{"compound": "Sr3AuSn3", "space_group": "P-1", "system": "neutral He interstitial, 28-atom cell, from the pure elements", "method": "HSE06", "remark": "doubtful: it includes the strain energy of another functional's geometry", "defect formation enthalpy ΔHf [eV]": 0.66}
{"compound": "K3SiTe3", "space_group": "C2/m", "system": "neutral missing Te atom (7-fold site), 28-atom cell, μi = μi(pure element)", "method": "r²SCAN+D3(BJ)", "remark": "doubtful: it includes the strain energy of another functional's geometry", "defect formation enthalpy ΔHf [eV]": 2.35}
{"compound": "Y-Pd-Zn compound YPd4Zn8", "space_group": "C2/m", "system": "neutral antisite Y on the Pd sublattice, 26-atom cell, μi = μi(pure element)", "method": "HSE06", "remark": "doubtful: it includes the strain energy of another functional's geometry", "defect formation enthalpy ΔHf [eV]": 2.43}
{"compound": "titanium chromium nitride (Ti3CrN4)", "space_group": "Pmmm", "system": "neutral antisite Cr on the Ti sublattice (site 1 of 2), 32-atom cell, μi = μi(pure element)", "method": "PBEsol", "defect formation enthalpy ΔHf [eV]": 2.78}
{"compound": "B1 NpS", "system": "neutral missing Np atom, sulfur-rich, 32 atoms/cell", "method": "PBEsol+D3(BJ)-ATM", "remark": "doubtful: it includes the strain energy of another functional's geometry", "defect formation enthalpy ΔHf [eV]": -0.68}
{"compound": "Cu-In-Sn compound CuInSn2", "space_group": "P4/mmm", "system": "neutral missing Cu atom, 32-atom cell, μi = μi(pure element)", "method": "r2SCAN", "defect formation enthalpy ΔHf [eV]": -0.42}
{"compound": "W2Mo2STe7", "space_group": "P3m1", "system": "neutral Te vacancy (site 3 of 7), 36-atom cell, from the pure elements", "method": "PBEsol", "remark": "doubtful: it includes the strain energy of another functional's geometry", "defect formation enthalpy ΔHf [eV]": 2.59}
{"compound": "SrMo2Si2C", "space_group": "P4/mmm", "system": "neutral interstitial Mo, 24-atom cell, μi = μi(pure element)", "method": "PET-OMat-S (machine-learned potential)", "defect formation enthalpy ΔHf [eV]": 4.16}
{"compound": "gold indium bismuth antimonide (Au4InBiSb2)", "space_group": "I4/mmm", "system": "neutral antisite In on the Bi sublattice, 32-atom cell, μi = μi(pure element)", "method": "r2SCAN", "defect formation enthalpy ΔHf [eV]": -0.49}
{"compound": "strontium calcium manganese oxide (SrCaMnO4)", "space_group": "I4mm", "system": "neutral missing Sr atom, 28-atom cell, μi = μi(pure element)", "method": "PBEsol", "defect formation enthalpy ΔHf [eV]": 7.95}
{"compound": "YGaF6", "space_group": "Fm-3m", "system": "neutral F vacancy, 32-atom cell, from the pure elements", "method": "SevenNet-l3i5 (machine-learned potential)", "defect formation enthalpy ΔHf [eV]": 5.28}
{"compound": "Sn3GeSi10", "space_group": "Cm", "system": "neutral H interstitial, 42-atom cell, μi = μi(pure element)", "method": "r2SCAN", "defect formation enthalpy ΔHf [eV]": 0.87}